DFT results

At the GLLB-SC level, Al$_{2}$TeS$_{4}$ in C2/m, #12 shows a hole mass (harmonic mean over directions) of 1.126 m_e.

At the TM level, ZrFeZn$_{5}$ in P4/mmm, #123 shows a magnetic moment of 0.30 μB per atom.

At the HSE level, CoRh2Se2S2 in Imma (remark: doubtful: it includes the strain energy of another functional's geometry) shows a formation energy of -0.41 eV per atom.

According to PET-OMat-S (machine-learned potential), AlSb$_{2}$GaN$_{4}$ in I$\bar{4}$, #82 has a volume of 14.8 Å³ per atom.

According to PET-OMAD-S (machine-learned potential), TiPtGe in P4/nmm (+2.25% biaxial strain in the (001) plane) has a volume of 18.6 Å³ per atom.

According to r2SCAN+rVV10, C$_{4}$H$_{5}$ClN$_{2}$O$_{4}$ in P2$_{1}$/c, #14 (at p = 1.5 GPa) (remark: doubtful) has a hole mass (harmonic mean over directions) of 9.071 m_e.

According to PET-OMat-S (machine-learned potential), BeCd$_{5}$Te$_{6}$ in P3m1, #156 has a formation energy of -0.39 eV per atom.

According to r²SCAN, ordered Mg$_{0.25}$Zn$_{0.75}$O in Pmc2$_{1}$, #26 ([010], [001] shear strain component = +1.5%) has a mean distance to the nearest neighbour of 1.968 Å, a shortest distance from O to its first shell of neighbours of 1.957 Å and a longest distance from O to its first shell of neighbours of 1.988 Å.

At the rev-vdW-DF2 level, Pd$_{4}$Te$_{3}$SeCl$_{8}$ in Cm, #8 shows a formation energy of -0.58 eV per atom.

According to PET-OMat-S (machine-learned potential), Co$_{5}$NiAl$_{6}$ in Cmmm, #65 has a formation energy of -0.61 eV per atom.

At the LDA level, FeCoNi$_{6}$ in P4/mmm, #123 shows a lowest optical phonon at the zone centre (negative if imaginary) of 155.1 cm⁻¹.

According to GGA-PBEsol, Pb$_{3}$Be$_{4}$S$_{3}$Te$_{4}$ in R3m, #160 has a formation energy of -0.34 eV per atom.

According to GGA-PBEsol, Sc$_{2}$Ti$_{6}$N in Fm$\bar{3}$m, #225 (-1.5% axial strain in the [001] direction) has a density of states within about 0.2 eV of the Fermi level of 1.262 states/eV per atom, an energy relative to the unstrained cell of 0.796 meV/atom and a uniaxial stress, positive in tension of -0.992 GPa.

According to HSE, FeCo$_{3}$Pt in P2$_{1}$/m, #11 has a calculated band gap of 0.00 eV.

According to PET-MAD-S 1.6 (machine-learned potential), InGa$_{3}$BBi$_{5}$ in R3m, #160 has a formation energy of 0.21 eV per atom.

At the PET-OMat-S (machine-learned potential) level, Rh8Co in I4/mmm shows a volume of 13.8 Å³ per atom.